First-principles data

With r²SCAN+rVV10, we obtain for the In (101)–scheelite-structured CaMoO4 (001) interface (remark: this method failed a lab check: a work of adhesion's change between two substrates) a work of separation of 0.36 J/m², a work of adhesion (at most twice the metal's surface energy) of 0.36 J/m² and a contact angle of 108 degrees. With DFT-r2SCAN, we obtain for the Ni2B/Si (110) contact an interface energy of 0.46 J/m². Calculations on P63mc ZnO(11-20) on F-43m GaP(100) with r²SCAN+rVV10 with dielectric-dependent hybrid r²SCAN band edges (remark: this method missed its lab check) yield a valence offset (film less substrate) of -1.96 eV and a conduction offset (film less substrate) of -0.91 eV. With r²SCAN+rVV10, we obtain for a ScAlN2 (110)/Fe (110) stack (remark: an idealized interface; this method failed its lab check) an inverse interface capacitance with frozen ions of -1.5 m²/F and an added equivalent oxide thickness with frozen ions of -0.5 Å. With r²SCAN+rVV10 with HSE06 band edges, we obtain for the CoAl (110)–rock salt-structured KBr (110) interface an electron barrier of 2.29 eV. Calculations on a SrRuO3 (010)/InGaP2 (001) [zincblende (100)] stack with r²SCAN+rVV10 yield a shortest distance across of 1.83 Å and an interface dipole of 0.56 eV. With dielectric-dependent PBE0, we obtain for amorphous Al2Mg2O5 on InSb (remark: a learned potential made the glass; this method failed its lab check) a calculated insulator gap of 6.593 eV. Calculations on the Cu3Au (111)–Al2O3 (11−20) (corundum type) interface with r²SCAN+rVV10 with HSE06 band edges yield an electron barrier of 3.43 eV.